Calculated properties

crystal & symmetry & case & theory & volume change [%] \\
\hline
KPb2PCl2 & P-6m2 & at 8 GPa & DFT-PBEsol & -15.03 \\
Si3CSn2 & P3m1 & at 2 GPa & DFT-PBEsol & -3.067 \\
MgSnSSe & P-6m2 & at 6 GPa & rev-vdW-DF2 & -17.44 \\
InAgF2Cl2 & P4mm & at 1 GPa & PBE+D3(BJ) & -3.528 \\
Ti2InN & P63/mmc & at 6 GPa & DFT-PBEsol & -3.606 \\
WMoP2Br2 & P-6m2 & at 0.5 GPa & rev-vdW-DF2 & -0.776 \\
GaB5N3P3 & P-6m2 & at 2 GPa & rev-vdW-DF2 & -5.783 \\
Si5C4Sn & R3m & at 5 GPa & DFT-PBEsol & -4.618 \\
HfZrN2 & P4/mmm & at 9 GPa & DFT-PBEsol & -2.968 \\
TaNb2N3 & P-3m1 & at 10 GPa & DFT-r2SCAN & -2.823 \\
SrZrO3 & P4mm & at 6 GPa & DFT-PBE & -3.930 \\
HgTe & P3221 & at 0.5 GPa & DFT-r2SCAN & -3.013 \\
CuBiAsCl & R3m & at 4 GPa & PBE+D3(BJ) & -8.717 \\
In4ScAlN6 & P3m1 & at 20 GPa & DFT-PBEsol & -10.27 \\
Ru6Ir & P-3m1 & at 3 GPa & DFT-PBEsol & -0.825 \\
AuSbO2 & R-3m & at 10 GPa & DFT-PBEsol & -8.356 \\